First-principles data

a single Mg adatom on diamond(111), with one H on each top C atom / r²SCAN+rVV10 / nearest-neighbor H distance at the lowest-energy site 3.37 Å / Δz from the clean surface's topmost atom, at the most stable binding site 3.04 Å / net atomic charge from Bader analysis at the most stable site 0.04 e / magnitude of the adatom's Hirshfeld magnetic moment (spin only) at the lowest-energy site 0.00 μB
single Ag adatom on θ-TaN(0001), with a full layer of NH in the places of the next N / rev-vdW-DF2 (remark: an idealized termination) / nearest-neighbor H distance at the saddle point of the minimum-barrier hop 2.39 Å / height above the topmost atom of the clean surface at the saddle point of the lowest-barrier hop 1.93 Å / Bader charge in the transition state (TS) of the easiest hop -0.20 e / magnitude of the adatom's Hirshfeld magnetic moment (spin only) at the easiest hop's transition state 0.00 μB